According to PET-OMat-S (machine-learned potential), Pt$_{3}$Ni$_{4}$ in R3, No. 146 has a B$_{0}$ of 211 GPa.

At the r2SCAN level, WTiNb2O8 in Cm shows a mean distance between the Nb site and its first-shell neighbors of 2.048 Å.

According to r2SCAN, TaMoN$_{2}$ in Pmm2, No. 25 has a calculated band gap of 0.00 eV.

According to PET-OMat-S (machine-learned potential), Ag$_{7}$Au$_{2}$Sn$_{3}$ in P3m1, No. 156 has a formation energy from the elements of 0.04 eV atom⁻¹.